Computed values

crystal  space group  system  method  remark  result
Zr2Cu2Zn  P4/mbm  neutral V_Zn defect, cell size N_atoms = 30  r2SCAN  -  electronic density of states near the Fermi level (within about 0.4 eV) 0.878 states/eV per atom
Ba2Sr8Mg  C2/m  (110) facet, 18.2 Å thick film  r2SCAN+SOC  doubtful: it includes the strain energy of another functional's geometry  γ_surf 0.40 J m⁻²
NbMo  -  (110) slab, roughly 9 Å in thickness, outermost Nb sites occupied by Ti  HSE06  doubtful  electronic density of states near the Fermi level (within about 0.2 eV) 0.872 states/eV per atom
RbNaTlBi  -  (11-20) slab, thickness ≈ 11 Å, indices referred to the ordered cell, In substituted for the outermost Na  LDA  -  electron affinity (EA) 3.36 eV
Bi2Te3-type In2Te3  -  Sb_In defect, 1 of 14 replaced  MS-B86bl  doubtful: it includes the strain energy of another functional's geometry  substitution energy -0.10 eV
Rb2TeBr3ClI2  Cm  -  PBEsol  -  hole effective mass (harmonic mean over directions) 1.051 m_0; Voigt–Reuss–Hill shear modulus 4.59 GPa; Hill Young's modulus E_H 12.04 GPa; highest Γ-point phonon frequency of the simulation cell 235.3 cm-1; Rb2TeBr4I2–Rb2TeCl4I2 mixing energy (I4/m endmembers as reference) 1.294 meV per atom; polycrystalline Poisson's ratio ν (Hill average) 0.310
Li3VF6  C2/c  neutral Vac_F defect (site 1 of 9), cell size N_atoms = 60  PBEsol  -  net μ_spin per cell 13 μ_B; highest spin magnetic moment among all atomic sites 1.756 μ_B
AgCu4  C2/m  (001) facet, 4.1 Å thick film  HSE06  doubtful: it includes the strain energy of another functional's geometry  γ_surf 1.45 J m⁻²
rutile VO2  -  Sc_V defect, 1 of 8 replaced  MGGAC  -  electronic density of states near the Fermi level (within about 0.4 eV) 0.299 states/eV per atom; spin polarisation of the electronic states near the Fermi level 99.52 %; net μ_spin per cell 6.005 μ_B; highest spin magnetic moment among all atomic sites 1.278 μ_B
SrCuGe  P-6m2  neutral He_i defect, cell size N_atoms = 24  r2SCAN+D3(BJ)-ATM+SOC  doubtful  electronic density of states near the Fermi level (within about 0.4 eV) 0.502 states/eV per atom
Ta6Ga5  P63/mmc  neutral Ga_i defect, 44-atom cell, Ta-rich growth conditions  r2SCAN  -  formation energy E_f 0.42 eV
NbWMo2  Immm  (010) facet, 9.0 Å thick film  PBEsol  -  γ_surf 3.05 J m⁻²
HfSnS2Te2  P-3m1  neutral Sn-on-Hf antisite, 24-atom cell, from the pure elements  HSE06+D3(BJ)  doubtful: it includes the strain energy of another functional's geometry  formation energy E_f 3.21 eV
HfAg3  P4/nmm  neutral V_Ag defect (site 2 of 3), cell size N_atoms = 32  r2SCAN  -  electronic density of states near the Fermi level (within about 0.4 eV) 0.324 states/eV per atom
α-MoO3  Pnma  Au substituting for Mo, 12.5% Au  rVV10  doubtful: the cell isn't fully relaxed  net μ_spin per cell 1 μ_B; highest spin magnetic moment among all atomic sites 0.758 μ_B
Y3RuAl3Sn2  P-62m  (10-10) facet, 12.4 Å thick film  HSE06  doubtful: it includes the strain energy of another functional's geometry  γ_surf 1.17 J m⁻²
AlAsO4  Cmmm  -  r2SCAN+rVV10  -  hole effective mass (harmonic mean over directions) 1.260 m_0
InSnSe3  P-1  -  optPBE-vdW  doubtful: it includes the strain energy of another functional's geometry  E_form -0.37 eV per atom
wadsleyite (Mg2SiO4)  Imma  B substituting for Si, 1 in 4  WC  doubtful: it includes the strain energy of another functional's geometry  substitution energy 4.13 eV
Sn2Se3Te  Pmn21  -  HSE12s  doubtful: the gap is so narrow that the bands may be inverted  average electron effective mass 0.25 m_0
Rh2Ni3  R-3m  -  r2SCAN  -  calculated band gap 0.00 eV
LaYO2Te  I4mm  -  PBEsol  -  E_form -3.02 eV per atom
YInSe3  R3c  neutral V_Y defect, cell size N_atoms = 30  r2SCAN  -  net μ_spin per cell 1 μ_B; highest spin magnetic moment among all atomic sites 0.298 μ_B
AgBSe2  P-1  -  r2SCAN+rVV10  doubtful: it includes the strain energy of another functional's geometry  E_form -0.05 eV per atom